Computed values

Ge DB (Si3≡Ge•) near the relaxed-Si$_{0.75}$Ge$_{0.25}$(001)/SiO$_{2}$ interface, 0.5 Å into the Si0.75Ge0.25 from interface 2, total charge 0, reaction: Ge• + HF → Ge-F + H by HSE06 (remark: one path at one site in one model; the released atom ends up bonded, not free; not checked against measurements) → forward barrier 1.32 eV
V_O near the GeO$_{2}$/Ge(001) interface, 0.6 Å into the amorphous GeO2 from interface 1, total charge 0, reaction: among the atoms of Ge-Ge + HCl, a step that breaks Ge-Ge and O-H and forms Ge-Cl, Ge-O, Ge-H and Ge-O by HISS (remark: one path at one site in one model; a more direct path may be much lower; may include a change elsewhere in the stack; not checked against measurements) → forward barrier 0.66 eV, reverse barrier 2.56 eV
regular Hf-O bond near the Hf$_{0.5}$Zr$_{0.5}$O$_{2}$(100) (orthorhombic)/Al$_{2}$O$_{3}$ (amorphous) interface, 0.0 Å into the amorphous Al2O3 from interface 1, total charge 0, reaction: among the atoms of Hf-O + H2O, a step that breaks Al-O, Al-O, Al-O and O-H and forms Zr-O, Hf-O, Al-O, Al-O, Al-O and O-H by r²SCAN+rVV10 (remark: one path at one site in one model; a more direct path may be much lower; not checked against measurements) → forward barrier 1.17 eV, reverse barrier 1.08 eV
vacant O site near the interface of the HfO$_{2}$/SiO$_{2}$ stack on the (110) face of Si, 0.5 Å into the amorphous SiO2 from interface 1, the upper (110) face of Si against SiO2, total charge +1, reaction: among the atoms of Si-H-Si, a step that breaks Si-H and forms Si-Si and O-H by r2SCAN (remark: one path at one site in one model; a more direct path may be much lower; more than one step, with one saddle converged; not checked against measurements) → forward barrier 1.55 eV
a Si dangling bond (backed by three C) near the interface of nitrided SiO2 on the polar faces of 4H-SiC, 0.7 Å into the 4H-SiC from interface 1, the Si face, (0001), of 4H-SiC against nitrided SiO2, total charge 0, reaction: Si-H + NH3 → Si-NH2 + H2 by HISS (remark: one path at one site in one model; an end point may not be fully relaxed; the path dips below its start; not checked against measurements) → forward barrier 0.72 eV, reaction energy (final less initial state) 0.39 eV
intact Si–O bond near the interface of HfO$_{2}$/SiO$_{2}$ on Si$_{0.75}$Ge$_{0.25}$(001) strained to match Si, 0.5 Å into the amorphous SiO2 from interface 1, the upper (001) face of Si0.75Ge0.25 against SiO2, total charge 0, reaction: Si-O + HCl → Si-Cl + H-O by r2SCAN (remark: one path at one site in one model; not checked against measurements) → forward barrier 0.71 eV, reverse barrier 0.65 eV, reaction energy (final less initial state) 0.06 eV
Si dangling bond back-bonded to three Si atoms near the HfO$_{2}$/Si(001) interface, 0.6 Å into the Si from interface 1, the upper (001) face of Si against HfO2, total charge 0, reaction: Si-H + HF → Si-F + H2 by HSE06 (remark: one path at one site in one model; an end point may not be fully relaxed; more than one step, with one saddle converged; not checked against measurements) → forward barrier 1.34 eV
regular O atom near the interface of Al2O3 on cation-terminated In0.5Ga0.5As(001), 1.5 Å into the amorphous Al2O3 from interface 2, the lower cation-terminated (001) face of In0.5Ga0.5As against Al2O3, total charge +1, reaction: H in a bond of the channel → H on the interface's O by HSE06 (remark: one path at one site in one model; the bonds that change differ from those named; not checked against measurements) → forward barrier 0.96 eV
N vacancy near the Si$_{3}$N$_{4}$/polar-Al$_{0.25}$Ga$_{0.75}$N interfaces, 5.0 Å into the amorphous Si3N4 from interface 1, the metal face, (0001), of Al0.25Ga0.75N against Si3N4, total charge +1, reaction: among the atoms of the N vacancy + H2, a step that breaks Si-N, Si-N and H-H and forms H-Si, N-Si, Si-H, Si-H and Si-N by HSE06 (remark: one path at one site in one model; a more direct path may be much lower; the top is that of the reactants' approach, before the bond breaks; not checked against measurements) → forward barrier 0.51 eV, reverse barrier 3.54 eV
Ge dangling bond bonded to two Si atoms and one Ge atom near the interface between SiO$_{2}$ and fully relaxed Si$_{0.5}$Ge$_{0.5}$(001), 0.9 Å into the Si0.5Ge0.5 from interface 1, total charge 0, reaction: Ge-H → H in one of that atom's back bonds by HISS (remark: one path at one site in one model; the same calculation in HSE06 missed its lab check) → forward barrier 1.80 eV
Ge dangling bond back-bonded to three Ge atoms near the HfO$_{2}$/Ge(001) interface, 0.7 Å into the Ge from interface 2, the lower (001) face of Ge against HfO2, total charge -1, reaction: Ge-H + H in a bond of the channel → bare Ge + H2 by HSE06 (remark: one path at one site in one model; the bonds that change differ from those named; not checked against measurements) → forward barrier 0.81 eV, reverse barrier 1.59 eV, reaction energy (final less initial state) -0.79 eV
an O vacancy near the interface of monoclinic HfO2(001) on amorphous SiO2, 2.6 Å into the monoclinic HfO2 from interface 2, total charge +1, reaction: H in the O vacancy → the vacancy + H on a nearby anion by HISS (remark: one path at one site in one model; not checked against measurements) → forward barrier 3.66 eV, reverse barrier 0.51 eV, reaction energy (final less initial state) 3.15 eV
an O vacancy near the interface of SiO2 on the polar faces of GaN, 3.0 Å into the amorphous SiO2 from interface 1, the Ga face, (0001), of GaN against SiO2, total charge 0, reaction: among the atoms of Si-Si + HF, a step that breaks Ga-F, Si-Si and O-H and forms Ga-H, Si-F and Si-F by r2SCAN (remark: one path at one site in one model; a more direct path may be much lower; more than one step, with one saddle converged; not checked against measurements) → forward barrier 1.32 eV, reverse barrier 2.52 eV
V_N near the Al$_{0.25}$Ga$_{0.75}$N/GaN(0001) interface, with the Al$_{0.25}$Ga$_{0.75}$N pseudomorphic, 6.2 Å into the GaN from interface 2, the N face, (000-1), of GaN against Al0.25Ga0.75N, total charge +1, reaction: the N vacancy + H2 → 2 H on its cations by r2SCAN (remark: one path at one site in one model; not checked against measurements) → forward barrier 0.12 eV, reverse barrier 1.92 eV, reaction energy (final less initial state) -1.80 eV
Si2=N• dangling bond near the Si$_{3}$N$_{4}$/Si(001) interface, 1.6 Å into the amorphous Si3N4 from interface 1, total charge +1, reaction: N-H → bare N + H in a nearby bond by HISS (remark: one path at one site in one model; the bonds that change differ from those named; a carrier stays in the bands, so the reacting atoms have another charge; not checked against measurements) → forward barrier 2.65 eV
Ge_2Si≡Ge• near SiO$_{2}$ on relaxed Si$_{0.25}$Ge$_{0.75}$(001), 0.5 Å into the Si0.25Ge0.75 from interface 2, total charge 0, reaction: Ge• + HF → Ge-F + H by LC-ωPBE (remark: one path at one site in one model; a route with other bond changes is lower; not checked against measurements) → forward barrier 2.14 eV, reverse barrier 0.84 eV